Simulation summary

HfTi2C [No. 65]; DFT-PBEsol (remark: without LO-TO splitting); highest zone-center phonon frequency: 656 cm⁻¹
Ta5Mo [No. 164]; EAM (force field) (remark: without LO-TO splitting); highest zone-center phonon frequency: 190 cm⁻¹